Q: What does optB88-vdW//r²SCAN+rVV10 give for the reaction C5H13O2Si* + H2O → C5H14O2Si + OH* at a full inhibitor layer of trimethoxy(propyl)silane (bound by Si(nPr)(OMe)3 → SiC5H13O2* + CH3O*; 1.3 per nm²) on clean C54-TiSi2(001) (1.57 nm² cell) (remark: r2SCAN+rVV10 missed its lab check on layers' densities and losses; the slab has a lower form)?
A: The activation barrier relative to the adsorbed state is 0.64 eV, the ΔETS (vs. separated reactants) is -0.22 eV, the ΔE_rxn (separated reactants → adsorbed products) is -0.99 eV, the overall energy change of reaction from isolated reactants to isolated products is 0.65 eV and the desorption energy of the gaseous by-product is 1.65 eV.

Q: What does optB88-vdW//r²SCAN+rVV10 give for the reaction Ru(acac)(CO)2* + H2 → RuH(CO)2* + Hacac on methylated amorphous SiO2 (a model of SiOCH), with 2.8 Si-CH3 and 1.4 OH per nm², carrying the product of O-H* + Ru(acac)2(CO)2 → O-Ru(acac)(CO)2* + Hacac (1.45 nm² cell) (remark: not checked against measurements; one patch of a glass that a learned potential made; the slab may have a lower form)?
A: The activation barrier relative to the adsorbed state is 0.86 eV, the ΔETS (vs. separated reactants) is 0.49 eV, the ΔE_rxn (separated reactants → adsorbed products) is -0.61 eV, the overall energy change of reaction from isolated reactants to isolated products is 0.97 eV, the ΔEr for non-interacting reactants going to non-interacting products, with the surface annealed is 0.81 eV and the desorption energy of the gaseous by-product is 1.59 eV.

Task: estimate the r²SCAN+rVV10 result for the reaction MoOCl3* + H2 → MoHCl3(OH)* on amorphous TiO2 with 4.1 OH per square nanometre, following O-H* + MoOCl4 → O-MoOCl3* + HCl (1.46 nm² cell) (remark: not checked against measurements; one patch of a glass that a learned potential made).
Answer: activation barrier relative to the adsorbed state 1.72 eV, ΔETS (vs. separated reactants) 1.65 eV and ΔE_rxn (separated reactants → adsorbed products) 0.58 eV

Task: estimate the optB88-vdW//r²SCAN+rVV10 result for the reaction Si(OH)(OtBu)3 → Si(OtBu)3* + OH* (Si(OH)(OtBu)3 = tris(tert-butoxy)(hydroxy)silane) on pristine Cu(111) (1.48 nm² cell) (remark: r2SCAN+rVV10 missed its lab check on barriers).
Answer: activation barrier relative to the adsorbed state 1.68 eV and ΔETS (vs. separated reactants) 0.46 eV

Q: What does ωB97M-V//r²SCAN+rVV10 give for the reaction N-H* + HfCp(NMe2)3 → N-Hf(C5H5)(NMe2)2* + HNMe2 (HfCp(NMe2)3 = (cyclopentadienyl)tris(dimethylamido)hafnium) on β-Si3N4(0001) with 6.0 Cl and 6.0 NH per nm² (1.50 nm² cell) (remark: r2SCAN+rVV10 missed its lab check on barriers; a higher saddle may lie on the way; an unconfirmed saddle)?
A: The activation barrier relative to the adsorbed state is 3.37 eV and the ΔETS (vs. separated reactants) is 2.64 eV.

Task: estimate the HSE06-D3(BJ)//r²SCAN+rVV10 result for the reaction C4H11O3Si* + H2O → Si(nBu)(OH)3 + OH* at a full inhibitor layer of butyltrihydroxysilane (bound by Si(nBu)(OH)3 + OH* → SiC4H11O3* + H2O; 4.2 per nm²) on amorphous HfO2 with 6.7×10¹⁴ OH/cm² (1.19 nm² cell) (remark: r2SCAN+rVV10 missed its lab check on layers' densities and losses; a higher saddle may lie on the way; a lower path may exist; one patch of a glass that a learned potential made; the reference surface relaxed to a lower form).
Answer: activation barrier relative to the adsorbed state 1.12 eV and ΔETS (vs. separated reactants) 0.37 eV

Task: estimate the optB88-vdW//r²SCAN+rVV10 result for the reaction MoO2Cl2 → MoOCl2* + O* on W(110), with half a layer of O in threefold hollows (2×1) (1.13 nm² cell) (remark: r2SCAN+rVV10 missed its lab check on barriers; a bond of the adsorbed molecule is much longer than in the gas; a higher saddle may lie on the way; a structure isn't fully relaxed; the path was followed in a higher electronic state).
Answer: activation barrier relative to the adsorbed state 0.17 eV

Q: What does optB88-vdW//r²SCAN+rVV10 give for the reaction [C4H9S]* + SiH3(NSi2H6) → NSi2H6* + [C4H9S]SiH3 at a full inhibitor layer of butanethiol (bound by BuSH → C4H9S* + ½ H2; 5.6 per nm²), less one molecule per cell, on bare TiN(100) (1.78 nm² cell) (remark: not checked against measurements; a higher saddle may lie on the way; an unconfirmed saddle; its electronic state is in doubt; other bonds change too; the reference layer relaxed to a lower form)?
A: The activation barrier relative to the adsorbed state is 2.08 eV.

Q: What does rev-vdW-DF2//r²SCAN+rVV10 give for the reaction Ru(chd)(CO)3 → C9H7O3Ru* + H* (by C-H scission, on the surface's metal atoms; Ru(chd)(CO)3 = tricarbonyl(1,3-cyclohexadiene)ruthenium) on uncovered cubic TaN(100) in a distorted form (1.54 nm² cell) (remark: r2SCAN+rVV10 missed its lab check on barriers; a structure isn't fully relaxed; its electronic state is in doubt; other bonds change too; the ideal slab's distortion is peculiar to this cell)?
A: The activation barrier relative to the adsorbed state is 1.29 eV and the ΔETS (vs. separated reactants) is -1.44 eV.

Task: estimate the optB88-vdW//r²SCAN+rVV10 result for the reaction MoO2Br* + H2 → MoHO2* + HBr on amorphous Al2O3 with 7.2 OH per square nanometre, following O-H* + MoO2Br2 → O-MoO2Br* + HBr (1.11 nm² cell) (remark: not checked against measurements; one patch of a glass that a learned potential made; the slab has a lower form).
Answer: activation barrier relative to the adsorbed state 1.71 eV, ΔETS (vs. separated reactants) 1.58 eV, ΔE_rxn (separated reactants → adsorbed products) 1.09 eV, overall energy change of reaction from isolated reactants to isolated products 1.47 eV and desorption energy of the gaseous by-product 0.38 eV

Q: What does HSE06-D3(BJ)//r²SCAN+rVV10 give for the reaction Hf(NEtMe)4 → Hf(NEtMe)3* + NEtMe* (with further changes of bonds; Hf(NEtMe)4 = tetrakis(ethylmethylamido)hafnium) on hydroxylated (0001) face of hexagonal wurtzite ZnO with OH in bridging positions at 5.6 groups per nm² (1.08 nm² cell) (remark: r2SCAN+rVV10 missed its lab check on barriers; crowded by its periodic images; includes a rearrangement of the surface; the polar slab has an unscreened field)?
A: The activation barrier relative to the adsorbed state is 0.63 eV.

Q: What does optB88-vdW//r²SCAN+rVV10 give for the reaction [C6H6N]* + MoF6 → F* + [C6H6N]MoF5* at a full inhibitor layer of aniline (bound by aniline → C6H6N* + ½ H2; 2.6 per nm²) on bare Mo(110) (1.54 nm² cell) (remark: not checked against measurements; the adsorbed precursor is ionized, so this holds only at about one per cell)?
A: The activation barrier relative to the adsorbed state is 0.80 eV.

Task: estimate the optB88-vdW//r²SCAN+rVV10 result for the reaction Ge-H* + PH2(tBu) → Ge-PH(tBu)* + H2 (PH2(tBu) = (tert-butyl)phosphine) on Ge(100)-(2×1), with one H on each dimer atom (1.28 nm² cell) (remark: r2SCAN+rVV10 missed its lab check on barriers).
Answer: activation barrier relative to the adsorbed state 1.81 eV and ΔETS (vs. separated reactants) 1.37 eV

Q: What does optB88-vdW//r²SCAN+rVV10 give for the reaction Ru(EtCp)* + H2 → RuH(EtCp)* + H* (with that H on an atom that held the fragment) on Cu2O(100) with 5.6 bridging OH per nm² (a model of copper's native oxide), carrying the product of O-H* + Ru(EtCp)(dmpd) → O-Ru(EtCp)* + Hdmpd (1.43 nm² cell) (remark: not checked against measurements; the precursor's own reaction is doubtful)?
A: The activation barrier relative to the adsorbed state is 1.04 eV, the ΔETS (vs. separated reactants) is 0.93 eV and the annealed-surface reaction energy, separated reactants to adsorbed products is -0.04 eV.

Q: What does optB88-vdW//r²SCAN+rVV10 give for the reaction Ru(EtCp)* + H2 → RuH(EtCp)* + H* (with that H on an atom that held the fragment) on AlN(0001), with NH2 on three in four of the top Al atoms and NH3 on the rest, carrying the product of N-H* + Ru(EtCp)(NC4H4) → N-Ru(EtCp)* + pyrrole (1.00 nm² cell) (remark: not checked against measurements; the polar slab has an unscreened field; the precursor's own reaction is doubtful)?
A: The activation barrier relative to the adsorbed state is 1.02 eV, the ΔETS (vs. separated reactants) is 0.91 eV and the ΔE_rxn (separated reactants → adsorbed products) is 0.02 eV.

Q: What does rev-vdW-DF2//r²SCAN+rVV10 give for the reaction C8H20NSi* → CH2* + C7H18NSi* at a full inhibitor layer of (tert-butyl)(dimethylamino)dimethylsilane (bound by SiMe2(tBu)(NMe2) → SiC8H20N* + ½ H2; 1.9 per nm²) on pristine Ru(0001) (1.57 nm² cell) (remark: r2SCAN+rVV10 missed its lab check on layers' densities and losses; other bonds change too)?
A: The energy barrier to reaction is 0.49 eV.

Task: estimate the RPBE//r²SCAN+rVV10 result for the reaction Ru(chd)(CO)3 → Ru(CO)3* + chd* (Ru(chd)(CO)3 = tricarbonyl(1,3-cyclohexadiene)ruthenium) on pristine Co(0001) (0.84 nm² cell) (remark: r2SCAN+rVV10 missed its lab check on barriers; from a constrained structure, not a true saddle).
Answer: activation barrier relative to the adsorbed state 1.09 eV and ΔETS (vs. separated reactants) 1.12 eV

Task: estimate the rev-vdW-DF2//r²SCAN+rVV10 result for the reaction O-H* + Hf(NEtMe)4 → O-Hf(NEtMe)3* + HNEtMe (Hf(NEtMe)4 = tetrakis(ethylmethylamido)hafnium) on 4H-SiC(0001) with 1 ML of OH (one atop each surface Si) (1.80 nm² cell) (remark: r2SCAN+rVV10 missed its lab check on barriers; on the hexagonally stacked one of this polytype's two terraces).
Answer: activation barrier relative to the adsorbed state 0.14 eV and ΔETS (vs. separated reactants) -0.54 eV

Task: estimate the optB88-vdW//r²SCAN+rVV10 result for the reaction Hf(MeCp)2Me(OMe) → C14H19HfO* + H* (by C-H scission; Hf(MeCp)2Me(OMe) = methoxo(methyl)bis(methylcyclopentadienyl)hafnium) on bare (110) face of NiAl (0.92 nm² cell) (remark: r2SCAN+rVV10 missed its lab check on barriers).
Answer: activation barrier relative to the adsorbed state 1.18 eV and ΔETS (vs. separated reactants) -0.11 eV

Q: What does r²SCAN+rVV10 give for the reaction Si-H* + Si3H8 → Si-SiH3* + SiH3(SiH3) on Si(110) surface with each topmost Si atom capped by one hydrogen atom (1.25 nm² cell) (remark: this method missed its lab check on barriers)?
A: The activation barrier relative to the adsorbed state is 2.35 eV and the ΔETS (vs. separated reactants) is 2.02 eV.

Task: estimate the r²SCAN+rVV10 result for the reaction Mo(MeCp)(CO)2(NO) → Mo(CO)2(NO)* + MeCp* (Mo(MeCp)(CO)2(NO) = dicarbonyl(methylcyclopentadienyl)(nitrosyl)molybdenum) on amorphous Ta2O5 with 4.7×10¹⁴ OH/cm² (1.27 nm² cell) (remark: this method missed its lab check on barriers; one patch of a glass that a learned potential made; the saddle may be that of another motion; the slab has a lower form).
Answer: activation barrier relative to the adsorbed state 1.86 eV and ΔETS (vs. separated reactants) 0.56 eV